Crystal; Case; Theory; Remark; Energy of adsorption (negative when energetically favourable) [eV]
InN(0001) surface with hydrogen adatoms; reaction InCH3(g) → InCH3* (adsorption of a growth species), three-quarters of the surface atoms H-terminated, A = 1.30 nm² per cell; rev-vdW-DF2//r²SCAN+rVV10; not checked against measurements; -1.98
clean GaAs(001)-c(4×4)α surface; reaction InCH3(g) → InCH3* (adsorption of a growth species), slab model with a 1.28 nm² lateral cell; rev-vdW-DF2//r²SCAN+rVV10; "not checked against measurements; a bond of the slab itself opens"; -1.81
clean InAs(110); reaction As2(g) → As2* (adsorption of a growth species), 1.57 nm² cell; r²SCAN+rVV10; "not checked against measurements; includes a rearrangement of the surface"; -1.26